DFT results

ScAl2N3 [P3m1], neutral vacant aluminum site (site 2 of 4), 48-atom supercell, referenced to the pure elements by HSE06 hybrid DFT (remark: doubtful: it includes the strain energy of another functional's geometry) => E_f 8.78 eV
HfPd6In [P4/mmm], neutral indium-on-palladium antisite defect (next to 4 In and 8 Pd), 32-atom supercell, referenced to the pure elements by GGA-PBEsol => E_f -0.11 eV
(110) ZrPdAg surface [I4mm], t_film = 9.8 Å by HSE06 hybrid DFT => calculated bandgap energy 0.00 eV
TiWMo2Co12 [P-6m2], Pb substituting for Mo, 1 in 6 by HSE06 hybrid DFT => average DOS within approximately ±0.4 eV of the Fermi level 0.401 states/eV per atom
CrAu3 [I4/mmm], neutral nitrogen interstitial, 32-atom simulation cell, Au-rich chemical potentials by MACE-MPA-0 (machine-learned potential) => E_f 1.73 eV
Mg4Zn3 [P6/mmm], neutral He interstitial, 42-atom cell by v2-sregTM => average DOS within approximately ±0.4 eV of the Fermi level 0.312 states/eV per atom
Cr3CoTe8 [C2/m], sheet, 2 layers by PBEsol+DMFT => long-time d-shell moment in the paramagnet (maximum over sites) 3.134 Bohr magnetons, instantaneous d-shell moment (maximum over sites) 3.393 Bohr magnetons
TaSn3S6Se2 [Pm] by rev-vdW-DF2 => ΔHf -0.60 eV atom⁻¹
Ba2SeTe [Pmmn] by PET-OMAD-S (machine-learned potential) => V/N 38.5 Å³ per atom
La2GaAl5 [Amm2], (010) surface, 13.2 Å film by r2SCAN meta-GGA => specific surface energy 1.19 J m-2
W6IrCo [Pm-3], In substituting for Ir, 1 in 4 by MACE-MPA-0 (machine-learned potential) => ΔE_sub 2.05 eV
BaSrGe4Sb4 [P2/m] by SevenNet-0 (machine-learned potential) => shear modulus (VRH average) 8.88 GPa, Young's modulus (Voigt–Reuss–Hill average) 24.04 GPa, maximum phonon frequency at Γ (simulation cell) 137.6 cm^-1, ΔH_mix relative to SrGe2Sb2 (R-3m) and BaGe2Sb2 (R-3m) 1.150 meV per atom, ν_VRH 0.353, polycrystalline P-wave velocity 2.684 km s⁻¹
TaNb2MoS8 [Pmm2], neutral S vacancy (site 2 of 4), 24-atom cell, from the pure elements by optB88-vdW (remark: doubtful: it includes the strain energy of another functional's geometry) => E_f 2.66 eV
In5AlN4As2 [P3m1], Pb substituting for In (site 1 of 5), 1 in 15 by MS0 => average DOS within approximately ±0.4 eV of the Fermi level 0.144 states/eV per atom
VPtS2Se2 [C2/m] by rVV10 => average DOS within approximately ±0.4 eV of the Fermi level 0.474 states/eV per atom, near-EF spin polarization 33.06 %, shear modulus (VRH average) 26.21 GPa, Young's modulus (Voigt–Reuss–Hill average) 66.87 GPa, max. atomic spin moment ms 1.097 Bohr magnetons, ν_VRH 0.276
InGa5P2As4 [Pmm2], neutral vacant arsenic site (site 4 of 4), 24-atom supercell, referenced to the pure elements by GGA-PBEsol => E_f 2.27 eV
InGa4Al2As7 [R3m], neutral vacant arsenic site (site 3 of 7), 42-atom supercell by r2SCAN meta-GGA (remark: doubtful: the moment doesn't fit the electron count, so bands are partly filled on this k-mesh) => net μ_spin per cell 0.875 Bohr magnetons, max. atomic spin moment ms 0.096 Bohr magnetons
(010) Pt4NiGa surface [Cmmm], t_film = 11.1 Å by BLYP => magnetic moment 0.20 μ_B/atom
TiTa2Nb5 [I4/mmm], neutral Ti-on-Nb antisite (next to 8 Nb), 32-atom cell, from the pure elements by r2SCAN meta-GGA => E_f 0.23 eV
Mn3Al8CdSi [Cm], far pair by MACE-MPA-0 (machine-learned potential) => binding energy Eb of the defect pair (negative for attraction) 0.238 eV
Hf2Sn, (001)-oriented film, thickness ~14 Å, Ti replacing the outermost Hf atoms by GGA-PBEsol => work function Φ 3.39 eV
(110) Pd5AgZn4 surface [P4/mmm], t_film = 8.2 Å by r2SCAN meta-GGA => specific surface energy 1.43 J m-2
Hf3Zr4N7 [R3], neutral vacant zirconium site (site 2 of 2), 28-atom supercell, referenced to the pure elements by r2SCAN meta-GGA (remark: doubtful) => E_f 1.87 eV
Sc8Co3Au3Cu2 [I4/mmm] by r2SCAN meta-GGA => average DOS within approximately ±0.4 eV of the Fermi level 0.661 states/eV per atom
Si2AsNO [P21] by HSE06 hybrid DFT => density 3.440 g/cm³, mean nearest-neighbour distance 1.792 Å, lattice parameter a 5.181 Å, unit-cell edge length b 5.365 Å, cell parameter along the c axis 6.153 Å, ∠(a, c) of the conventional cell 114.6 deg
Ta4Al3 [P6/mmm], neutral N interstitial, 28-atom cell, Al-rich by HSE06 hybrid DFT (remark: doubtful: it includes the strain energy of another functional's geometry) => E_f -0.73 eV
(010) Ba2SrWO6 surface [C2/m], t_film = 12.0 Å by r2SCAN meta-GGA => electron affinity χ 1.85 eV
RhSbS3, 2D sheet by HSE06+SOC => IP 5.62 eV
Pd7Ni5 [C2/m], (100) surface, 16.3 Å film by SOGGA => average DOS within approximately ±0.2 eV of the Fermi level 1.634 states/eV per atom, near-EF spin polarization -71.84 %, max. atomic spin moment ms 0.890 Bohr magnetons
HfZrTi2N4 [P4/mmm], neutral vacant hafnium site, 32-atom supercell, referenced to the pure elements by HSE06 hybrid DFT (remark: doubtful: it includes the strain energy of another functional's geometry) => E_f 3.15 eV
Pd5S2 [P-1], neutral Pd vacancy (3-fold site), 28-atom cell, S-rich by MACE-MPA-0 (machine-learned potential) => E_f 0.10 eV
(010) GaAl3N2P2 surface [Cm], t_film = 3.5 Å by r2SCAN meta-GGA => mean nearest-neighbour distance 1.907 Å, geometric slab thickness excluding atomic radii 2.752 Å, shortest nearest-neighbor distance 1.767 Å